Computed values

vdW-DF-C09 gives HfIr₅Cd₄ (P4/mmm, #123) a D(E) averaged from about 0.2 eV below to about 0.2 eV above EF of 0.630 states/eV per atom. r²SCAN+D3(BJ) gives C4H9NO2Se (P-1) (+1% uniaxial strain along [010]) an atomic volume of 8.9 Å³/atom. PBEsol gives NbFe₄Co (F4̄3m, #216) a lowest q = 0 optical phonon frequency ν_opt (minus sign if imaginary) of 129.6 cm^-1. r²SCAN gives Au₂CoSn (F4̄3m, #216) an E_form of 0.18 eV atom⁻¹. r²SCAN gives La3RuPb (Pm-3m) (on the lattice of La3RuSn) an average nearest-neighbor distance of 2.941 Å and a mean distance between the lead site and the 12 closest atoms of 3.841 Å. r²SCAN gives Pb₃SSe₂ (P3̄m1, #164) (under biaxial strain of +1.5% in the (0001) plane) a unit cell dimension a of 4.386 Å, a cell length c of 10.41 Å, a ρ of 7.769 g/cm3, an average nearest-neighbor distance of 3.058 Å, a min. S–1NN distance of 3.021 Å and a longest S–neighbour distance in the first coordination sphere of 3.021 Å. PET-OMAD-S (machine-learned potential) gives Ag₂CdS₂ (P2₁/c, #14) (remark: without LO-TO splitting) a highest phonon wavenumber at q = 0 (without LO–TO splitting) of 323 cm^-1. PET-OMat-S (machine-learned potential) predicts that AlTaNb₂W₄ (C2/m, #12) has an atomic volume of 16.8 Å³/atom.